Simulation summary

Calculations on MoIr₂ (I4₁/amd) with rev-vdW-DF2 (remark: doubtful: it includes the strain energy of another functional's geometry) yield a formation energy per atom of -0.26 eV/atom.
Calculations on Nb substituting for Zr in Zr2RuPt3Si4 (P-4m2) (1 in 8) with HSE yield an energy of substitution of 1.51 eV.
With GGA-PBEsol, we obtain for the (001) surface of SiN2 (Pa-3) (4.4 Å film) a spectral absorptance of the suspended film at a wavelength of 589 nm of 0.000 % and a spectral absorptance of the suspended film at a wavelength of 193 nm of 10.31 %.
Calculations on PtPd3Au2 (P4/mmm) with EAM (force field) yield a volume per atom of 15.5 Å3/atom.
Calculations on BaMgAu₂Zn₂(10-10) surface (P-3m1) (thickness t = 3.9 Å) with GGA-PBEsol (remark: doubtful) yield a N(E) within ~0.2 eV of E_F of 0.345 states/eV per atom.
Calculations on Ge substituting for In in Y6RuIn2 (P31m) (1 in 6) with r2SCAN+SOC (remark: doubtful: it includes the strain energy of another functional's geometry) yield an energy of substitution of -0.97 eV.
With GGA-PBEsol, we obtain for a (100)-oriented surface of barium cobaltite (BaCoO₃) (Cmcm) (thickness t = 8.5 Å) (remark: doubtful: the cells may be in different spin or electronic states, so their differences needn't come from the stated change) a highest spin moment of any atom of 1.643 μB.
Calculations on La₂IrRhB₂N₂(001) surface (P-4m2) (thickness t = 7.5 Å) with r2SCAN+SOC yield an E_vac − E_F of 1.87 eV.
With r²SCAN, we obtain for hafnium lead carbide MAX phase(11-20) surface (thickness t = 8.3 Å) an E_vac − E_F of 3.73 eV.
With r²SCAN, we obtain for Sr₃Zn₂Sn₄(010) surface (C2/m) (thickness t = 9.3 Å) an E_vac − E_F of 3.34 eV.
Calculations on LiCu₃AgZn₄ (Imm2) with GGA-PBEsol yield a volume per atom of 13.0 Å3/atom.
Calculations on beta-cobalt pyrophosphate(110) surface (thickness t = 5.0 Å) with r²SCAN yield an IP of 6.36 eV.
With GGA-PBEsol, we obtain for NiPt(001) surface (I4₁/amd) (thickness t = 9.5 Å) (remark: doubtful) a magnetocrystalline anisotropy energy (MAE, easy axis positive) of -1.080 meV/atom and a magnetocrystalline anisotropy constant times film thickness, K·t (positive for an easy axis) of -12.73 mJ/m².
Calculations on Pd₃Se(110) surface (Cmcm) (thickness t = 9.1 Å) with BLYP yield a N(E) within ~0.2 eV of E_F of 0.664 states/eV per atom.
With PET-OMat-S (machine-learned potential), we obtain for Mn₈CoNi₃Al₄ (P-43m) a formation energy per atom of -0.28 eV/atom.
With MACE-MPA-0 (machine-learned potential), we obtain for a neutral vacant Ca site (Va_Ca) in tricalcium silicate (Ca₃SiO₅) (P6₃mc) (36-atom supercell, referenced to the pure elements) an energy of formation of 6.99 eV.
Calculations on CaAuBiSe₃(001) surface (P2₁/m) (thickness t = 9.5 Å) with PBEsol+D3 (remark: doubtful: it includes the strain energy of another functional's geometry) yield a surface energy of 0.56 J/m^2.
Calculations on RuCoNi₂(11-20) surface (P-6m2) (thickness t = 5.1 Å) with PBEsol+DMFT yield a largest long-lived d-shell local moment in the paramagnetic state of 1.671 μB and a largest instantaneous d-shell moment m_inst of 1.890 μB.
Calculations on InGa₆P₇ (R3) with HSE yield a formation energy per atom of -0.48 eV/atom.
With WC, we obtain for CaGeO3 wollastonite (P-1) (remark: doubtful: it includes the strain energy of another functional's geometry) a formation energy per atom of -2.34 eV/atom. Experimentally, CaGeO3 (P-1) has a formation enthalpy of -1285.3 kJ/mol (triclinic, 298 K).
Calculations on AgBi₂S₃F (P2₁/m) with r²SCAN (remark: doubtful) yield a directional harmonic mean hole mass ⟨1/m_h*⟩⁻¹ of 0.681 m0.
With N12-SX, we obtain for Cs₂HgF₄(001) surface (I4/mmm) (thickness t = 7.1 Å) an electron affinity of 1.90 eV.
Calculations on NbRh3 (Pm-3m) with r2SCAN+rVV10 yield a N(E) within ~0.4 eV of E_F of 0.586 states/eV per atom.
With HSE, we obtain for Ca₂ZnO₃(010) surface (Immm) (thickness t = 14.0 Å) an average distance from each atom to its closest neighbor of 2.206 Å, a film thickness t from the outermost nuclear positions of 11.91 Å and a separation of the closest pair of atoms of 2.084 Å.
Calculations on CaYAgS₃(100) surface (P2₁/m) (thickness t = 21.9 Å) with r²SCAN yield an IP of 5.60 eV.
Calculations on a Gd atom occupying a Th lattice site (Gd_Th) in ThRh₄B₄ (P4₂/nmc) (1 out of 4) with GGA-PBEsol yield an energy of substitution of 0.09 eV.
Calculations on a Ge atom occupying a Si lattice site (Ge_Si) (10-fold site) in Y₅Si₃ (Fmmm) (1 out of 12) with OFR2 (remark: doubtful: it includes the strain energy of another functional's geometry) yield an energy of substitution of -0.39 eV.
With r²SCAN, we obtain for W substituting for Nb in SrNbIr2Al (I-4m2) (1 in 5) an energy of substitution of 1.03 eV.
With GGA-PBEsol, we obtain for a neutral vacant Sr site (Va_Sr) (site 2 of 2) in Sr₅Cu₂O₈ (I4/mmm) (45-atom supercell, referenced to the pure elements) an energy of formation of 7.25 eV.
Calculations on CdH2F4 (Fddd) with SevenNet-l3i5 (machine-learned potential) yield a formation energy per atom of -1.88 eV/atom.
Calculations on the (10-10) surface of Cu2SnBi (P-3m1) (11.0 Å film) with r²SCAN yield a N(E) within ~0.2 eV of E_F of 0.301 states/eV per atom.
Calculations on GaAlPAs(11-20) surface (P3m1) (thickness t = 5.9 Å) with HSE yield a computed bandgap energy of 1.61 eV.